| Formula | Space group | Theory | E_g (r2SCAN, no SOC) [eV] |
|---|---|---|---|
| defect chalcopyrite HgAl₂Se₄ | - | DFT (r2SCAN) | 1.94 |
| tetragonal In₂ZrCl₅F | I4mm | DFT (r2SCAN) | 2.74 |